Computed values

a collision-limit estimate on ωB97M(2)//PBE0-D3(BJ) run on gas-phase reaction Y(thd)3 → Y(thd)2 + thd, thd: 2,2,6,6-tetramethyl-3,5-heptanedionato (remark: not checked against measurements; the functionals disagree widely; the program warned about an electronic state) finished: log10 of the upper limit to the high-pressure-limit rate constant (s⁻¹) at 200 °C = -41.0, log10 of the upper limit to the high-pressure-limit rate constant (s⁻¹) at 300 °C = -30.1, log10 of the upper limit to the high-pressure-limit rate constant (s⁻¹) at 400 °C = -22.5
transition-state theory on rev-vdW-DF2//r2SCAN+rVV10 run on amorphous Si3N4 with 4.3 NH2 and 4.3 NH per nm², reaction Mo(CO)6 → MoC6O6(NH2)* (in which the surface's Si-N bond parts, with what it took from the surface in brackets) at a full inhibitor layer of benzenethiol (bound by PhSH + NH2* → C6H5S* + NH3; 3.4 per nm²), 1.16 nm² cell, gas at 10 Pa (remark: not checked against measurements; its edge-sharing tetrahedra may be unusually reactive; one patch of a glass that a learned potential made; the slab has a lower form; with estimated vibrations) finished: common logarithm of the net per-site reaction rate in s⁻¹ at 150 °C, competition from other reactions ignored = -32.2, common logarithm of the net per-site reaction rate in s⁻¹ at 250 °C, competition from other reactions ignored = -26.1, common logarithm of the net per-site reaction rate in s⁻¹ at 350 °C, competition from other reactions ignored = -22.1
harmonic transition-state theory on optB88-vdW//rev-vdW-DF2 run on SiH2* → SiH* + H* on Ni/Si-terminated NiSi(111) (remark: the same calculation in rev-vdW-DF2 missed its lab check on barriers; the saddle has no imaginary mode on a rigid slab; the surface itself rearranges) finished: decadic logarithm of the forward rate coefficient in s⁻¹ at 200 °C = 8.3, decadic logarithm of the forward rate coefficient in s⁻¹ at 300 °C = 9.0, decadic logarithm of the forward rate coefficient in s⁻¹ at 400 °C = 9.5, log10 of the reverse reaction rate per site in s⁻¹ at unit coverages and 300 °C = 2.1
PBE0-D3(BJ)//ωB97X-D3(BJ) run on gaseous TaH2Cl2⁻, triplet, anion of: dichlorodihydridotantalum (remark: the singlet is spin-contaminated, so the true gap is probably about twice this) finished: E(singlet) − E(triplet) = 0.28 eV
HSE06 on r2SCAN geometries run on indium gallium oxide (amorphous, 2 In per 1 Ga), O atom (neighbours Ga at 1.81 Å (which has 3 O), Ga at 2.08 Å (5 O), In at 2.28 Å (6 O), In at 2.62 Å (6 O); 2.88 Å from the defect) at an O vacancy (charge +1; the missing O was bonded to 2 In and 1 Ga; nearest metals Ga at 1.8 Å, In at 2.2 Å, In at 2.6 Å, In at 3.2 Å and In at 3.4 Å) (remark: not checked against measurements; a learned potential made the glass; it may ionize in a larger cell; this form is never the stable one in HSE06) finished: ¹⁷O Fermi contact term = -37.6 MHz, smallest-magnitude principal value of the ¹⁷O hyperfine tensor = -27.1 MHz, ¹⁷O hyperfine tensor eigenvalue of second-largest magnitude = -27.8 MHz, principal value of A(¹⁷O) with the largest magnitude = -58.0 MHz
r2SCAN + Landauer transport run on substitutional Ru on Ti sites at the (011) twin boundary in C54 TiSi2, 0.88 solute atoms per nm², with a the shortest axis and c the longest (remark: this method missed its lab check on pure metals' clean boundaries; the solute hardly binds there; the solute's site lies off the boundary plane; may not be converged) finished: ΔRA relative to the clean boundary = 0.39 fΩ m², specific resistance (resistance × area) = 1.22 fΩ m², mean probability of electron backscattering at the interface = 42.7 %, Landauer conductance divided by cross-sectional area = 0.3509 ×10¹⁵ S/m²
BEEF-vdW on rescaled rev-vdW-DF2 geometries run on one Pt atom filling a single Ti vacancy 4.0 Å beneath the Al-terminated (110) facet of Al3Ti (remark: the same calculation in rev-vdW-DF2 missed its lab check on pure metals) finished: E_sub (Pt replacing Ti, solid Pt and Ti as references) = -0.32 eV
r2SCAN-D4//ωB97X-D3(BJ) run on abstraction reaction TiF4 + CH3 → TiF3 + CH3F in the gas phase (remark: the same calculation in ωB97M-V missed its lab check on transition metals' reaction enthalpies) finished: enthalpy change from reactants to products at 298 K = 135.5 kJ/mol
r²SCAN run on amorphous In-Ga-Zn oxide (In:Ga:Zn = 2:1:1), Ga atom (bonded to 4 O; 2.57 Å from the defect) at an O vacancy (charge +2; the missing O was bonded to 1 In and 2 Ga; nearest metals In at 2.1 Å, Ga at 2.6 Å, Ga at 2.7 Å, Zn at 3.2 Å and In at 3.3 Å) (remark: not checked against measurements; a learned potential made the glass; without the cell's charged background, about 0.2 eV higher per unit of positive charge; with the core hole its sign may differ) finished: initial-state gallium 1s core-electron binding energy minus its mean value in the film without defects = 0.25 eV, initial-state contribution to the Ga 1s binding energy shift, referenced to the same atom with no defect present = 0.04 eV
r2SCAN+rVV10 run on free-standing (0001) film of 6 cation layers cut from layered hexagonal (P63/mmc) AlN, indexed on a 3.3 × 3.3 × 4.1 Å cell, bare (remark: not checked against measurements) finished: average Bader charge on the cations of cation plane 1, counting inwards from the surface (mean of the two sides) = 2.41 e, average Bader charge on the cations of cation plane 2, counting inwards from the surface (mean of the two sides) = 2.44 e, average Bader charge on the cations of cation plane 3, counting inwards from the surface (mean of the two sides) = 2.45 e
B2GP-PLYP-D3(BJ)//ωB97X-D3(BJ) run on gaseous SnCl2(NCMe), name: (acetonitrile)dichlorotin (remark: not checked against measurements) finished: ionisation energy (vertical) = 9.57 eV, adiabatic ionisation potential (AIP) = 8.53 eV, electron affinity at the fixed neutral geometry = 0.37 eV, AEA (anion consists of loosely bound fragments) = 1.46 eV, vertical detachment energy of the anion (weakly bound fragments) = 2.16 eV
rev-vdW-DF2//r2SCAN+rVV10 run on Mo(110) (clean surface), reaction C2H5S* + H2 → C2H6S + H* at a full inhibitor layer of diethyl sulfide (bound by Et2S → C2H5S* + C2H5*; 2.6 per nm²), 1.54 nm² cell (remark: r2SCAN+rVV10 missed its lab check on layers' densities and losses; the reference surface relaxed to a lower form; the saddle may be that of another motion) finished: ΔE‡ (from the adsorbed state) = 0.58 eV, ETS relative to the separated reactants = 0.51 eV, max ΔE‡ from a minimum on the path = 1.63 eV